Task: estimate the DFT (LDA) result for CuMgS2 (P-6m2).
Answer: average DOS within approximately ±0.4 eV of the Fermi level 0.522 states/eV per atom and maximum spin magnetic moment on a single atom 0.000 μ_B